{"formula": "Ge1 Rh2 Zn2", "sg": "P4/mbm, no. 127", "xc": "r2SCAN meta-GGA", "absorption of a small sphere in water (400 to 700 nm) [μm²/μm³]": 18, "absorption of a small sphere in water (700 to 1350 nm) [μm²/μm³]": 6.9}
{"formula": "Ba1 In4 Pd1 Pt2", "sg": "R3̄m, no. 166", "xc": "r2SCAN meta-GGA", "absorption of a small sphere in water (400 to 700 nm) [μm²/μm³]": 27, "absorption of a small sphere in water (700 to 1350 nm) [μm²/μm³]": 4.0}